crystal, space group, case, functional, density of electronic states g(E) within roughly 0.4 eV on either side of the Fermi level [states/eV per atom]
BaCuSn, "P4/nmm, no. 129", "point defect Sr_Ba, on 1 of 8 sublattice sites", DFT-PBEsol, 0.610